Calculated properties

According to r2SCAN+rVV10, Tl4Mn3Se5 (Cm) has a magnetization M of 0.0 μ_B/atom.